[r²SCAN] amorphous Si oxynitride with 32% N (remark: a learned potential made the glass): ε(0) = 5.41
[r²SCAN] Al0.42La0.36Hf0.11Ti0.11O1.61 glass (remark: a learned potential made the glass): ε(0) = 17.2
[r²SCAN] Ge0.5As0.18Se0.32 glass (remark: a learned potential made the glass): ε(0) = 18.7
[r²SCAN] amorphous Al56Hf44 oxynitride with 26% N (remark: a learned potential made the glass): ε(0) = 14.7
[r²SCAN] In0.75Sn0.15Ga0.1Ox glass (remark: a learned potential made the glass): ε(0) = 16.4
[r²SCAN] In0.43Zn0.39Sn0.18Ox glass (remark: a learned potential made the glass): ε(0) = 14.5
[r²SCAN] amorphous Si56Ba31Al13 oxide (remark: a learned potential made the glass): ε(0) = 8.39
[r²SCAN] Ge0.27As0.12Sb0.1Te0.51 glass (remark: a learned potential made the glass): ε(0) = 24.4